First-principles data

formula & case & theory & remark & quadrupole coupling C_Q of ¹⁷O [MHz] \\
\hline
amorphous InGaZnO4 (cooled at 270 K/ps) & O atom (bonded to 1 In, 1 Ga and 1 Zn; to 2 In, 1 Ga and 1 Zn without the defect; 3.06 Å from the defect) at an O vacancy holding two H (charge 0; as two H on metals; the missing O was bonded to 2 In and 1 Ga; nearest metals Ga at 1.8 Å, In at 2.3 Å, Zn at 2.8 Å, In at 2.9 Å and Zn at 3.5 Å) & LAK on r²SCAN geometries & such values missed their lab check; a learned potential made the glass; includes a lasting rearrangement of the glass & 2.88 \\